{"formula": "orthorhombic ordered Si1.5Ge0.5C", "sg": "Imm2", "case": "(100) slab, 9.4 Å thick layer", "xc": "GGA-PBE", "ionization energy [eV]": 5.40}
{"formula": "rhombohedral ordered Sc0.5Al0.5N", "sg": "R3m", "case": "(11-20) slab, 11.5 Å thick layer", "xc": "BLYP", "ionization energy [eV]": 3.88}
{"formula": "CdSnS3", "sg": "R-3", "case": "(11-20) surface, 9.9 Å film", "xc": "GGA-PBE", "ionization energy [eV]": 6.41}
{"formula": "Cd2SeTe", "sg": "P3m1", "case": "(11-20) surface, 6.7 Å film", "xc": "GGA-PBEsol", "ionization energy [eV]": 5.62}
{"formula": "hexagonal BN", "sg": "P-6m2", "case": "two-dimensional (2D) nanosheet, 1-layer-thick film", "xc": "optB88-vdW", "ionization energy [eV]": 6.11}
{"formula": "chalcopyrite CuGaSe2", "sg": "I-42d", "case": "(110) surface, 7.9 Å film", "xc": "rVV10", "ionization energy [eV]": 5.22}
{"formula": "1T-HfSe2", "case": "two-dimensional (2D) nanosheet, 1-layer-thick film", "xc": "GGA-PBE", "ionization energy [eV]": 5.47}
{"formula": "zinc-blende SnC", "sg": "F-43m", "case": "(110) surface, 10.8 Å film, hydrogen-capped", "xc": "GGA-PBE", "ionization energy [eV]": 4.52}